r2SCAN+rVV10 gives Ba3La2YTe6 [C2/m] a states at Fermi level with spin-orbit coupling of 0.50 per eV per atom.

DFT-r2SCAN gives Mg2Sn9O13 [C2/m] a states at Fermi level with spin-orbit coupling of 0.04 per eV per atom.